{"compound": "Al1 Cd1 S1 Sb1", "space_group": "R3m", "method": "r²SCAN with spin-orbit coupling", "share of Rashba's pattern in the conduction edge's spins in r2SCAN [%]": 100, "share of the conduction edge's spins on one axis in r2SCAN [%]": 50, "overall share of the conduction edge's spins on one axis in r2SCAN [%]": 50, "valley splitting of the valence edge in r2SCAN [meV]": 0.000}